First-principles data

crystal & space group & case & method & remark & result \\
\hline
As$_{4}$Se$_{4}$BrClI$_{2}$ & - & 2D slab & HSEsol & - & VBM depth below vacuum 5.88 eV \\
MgHfAs$_{2}$ & No. 166 & - & PET-OMAD-S (machine-learned potential) & - & frequency of the lowest Γ-point optical mode (negative values denote imaginary frequencies) 107.0 cm-1 \\
ordered Sc$_{0.875}$In$_{0.125}$N & No. 10 & (001) in-plane biaxial strain of +1.5% & PBE & - & calculated energy gap 0.35 eV \\
CsNaGe$_{2}$Br$_{6}$ & No. 6 & - & LDA & doubtful: it includes the strain energy of another functional's geometry & formation enthalpy -1.21 eV per atom \\